{"compound": "*MoCl5 → *MoCl4 + *Cl on CH3*-precovered Mo(110), 3.6 CH3* nm⁻²", "system": "cell cross-section 1.12 nm^2", "method": "RPBE//rev-vdW-DF2", "remark": "the saddle has no imaginary mode on a rigid slab; the layer rearranges into a higher form than its reference, and a lower one may exist", "Ea,app (from the gas-phase reactant) [eV]": -3.64}